Simulation summary

| Formula | System | Method | Remark | Binary-collision lower limit on the He ion energy needed for the threshold recoil [eV] | Binary-collision lower limit on the Ne ion energy needed for the threshold recoil [eV] | Binary-collision lower limit on the Ar ion energy needed for the threshold recoil [eV] | Binary-collision lower limit on the Kr ion energy needed for the threshold recoil [eV] | Binary-collision lower limit on the Xe ion energy needed for the threshold recoil [eV] | Electron beam energy at the knock-on threshold [keV] |
|---|---|---|---|---|---|---|---|---|---|
| hydroxylated monoclinic HfO2(-111), with 2.3 terminal OH and 2.3 bridging OH per nm², then modified (OH replaced by Cl: 0.8 per nm²) | recoil ejection of Cl from the surface, topmost Cl, bonded to 3 Hf atoms of the slab, initial velocity along the outward normal, 1.31 nm² supercell, T = 0 K | r2SCAN molecular dynamics | not checked against measurements; the fragment may still share charge with the slab where its flight was stopped; from the kinematics of one elastic head-on hit from behind, so not a sputtering threshold | 16.7 | 6.60 | 6.13 | 7.30 | 9.12 | 90.6 |
| clean (100) surface of aluminum | recoil ejection of Al from the surface, kick 25° from the outward normal at a random open azimuth to the Al atom, which has 8 Al-Al bonds to the surface and is outermost, 1.27 nm² cell at 0 K | r2SCAN molecular dynamics | this method missed its lab check on differences between elements' cohesive energies; from the kinematics of one elastic head-on hit from behind, so not a sputtering threshold | 12.5 | 5.75 | 5.85 | 7.65 | 9.96 | 65.1 |
| Si(111), with one CH3 on each top Si atom | recoil ejection of Si from the surface, kick along the outward normal to the Si atom, which has 4 Si-Si bonds to the surface and lies 3.09 Å below the highest atom, 1.15 nm² cell at 0 K | r2SCAN molecular dynamics | this method missed its lab check on differences between elements' cohesive energies; it passes close to another atom; from the kinematics of one elastic head-on hit from behind, so not a sputtering threshold | 36.8 | 16.5 | 16.6 | 21.4 | 27.7 | 176 |
| fluorinated monoclinic ZrO₂(-111) with 18.0 × 10¹⁴ F atoms/cm² | recoil ejection of O from the surface, O knocked outward at 0° to the surface normal, starting 1.89 Å below the highest atom, 3 O-Zr bonds to the substrate, 1.33 nm² supercell at 0 K | r2SCAN molecular dynamics | not checked against measurements; from the kinematics of one elastic head-on hit from behind, so not a sputtering threshold | 16.9 | 11.0 | 13.2 | 20.1 | 27.9 | 73.6 |
| clean (110) surface of copper | recoil ejection of Cu from the surface, kick along the outward normal to the Cu atom, which has 7 Cu-Cu bonds to the surface and is outermost, 0.72 nm² cell at 0 K | r2SCAN molecular dynamics | this method missed its lab check on differences between elements' cohesive energies; from the kinematics of one elastic head-on hit from behind, so not a sputtering threshold | 20.5 | 6.24 | 4.81 | 4.65 | 5.19 | 118 |